Calculated properties

compound  symmetry  theory  bulk modulus [GPa]
HfPtSi  Pnma  DFT (r2SCAN)  206
B2 LuZn  Pm-3m  DFT (r2SCAN)  75
CaY2Se2S2  P2/m  r²SCAN+rVV10  50
CaIn2Ge2  P-3m1  DFT (r2SCAN)  51
calciotantite (CaTa4O11)  -  DFT (r2SCAN)  189
Zr5FeBi3  P-62m  DFT (r2SCAN)  106
Ba5Ta2O9(O2)  C2/c  DFT (r2SCAN)  84
MnW2Se2S4  Pc  r²SCAN+rVV10  50
Ti4Ga3Al  Pmmm  DFT (r2SCAN)  127
KFe2Se3  Cmcm  DFT (r2SCAN)  19
Hf2ZrN  Cmmm  DFT (r2SCAN)  143
SrPd6Al4  P-6m2  DFT (r2SCAN)  127